Calculated properties

Formula & System & Theory & Wiberg bond order from Ti to the ligand's phosphoryl O & Smallest Ti–O(hydroxide) Wiberg bond index (WBI) & WBI_max(Ti–OH) & Lowest Ti–O(H2O) WBI & max Wiberg BO for Ti–aqua bonds \\
\hline
aqueous [Ti(HPO4)(OH)3(H2O)2]⁻ & distorted octahedral, singlet, ligand bound by 1 phosphoryl O, protonated at phosphoryl O; ligand, in any protonation state: phosphate & ωB97M-V/SMD//B3LYP-D4 with no outer waters & 0.60 & 0.90 & 0.95 & 0.25 & 0.27 \\